Computed values

SrAuAg2 [R3m], Mg substituting for Ag (10-fold site), 1 in 16 by r²SCAN => density of states within about 0.4 eV of the Fermi energy 0.317 states/eV per atom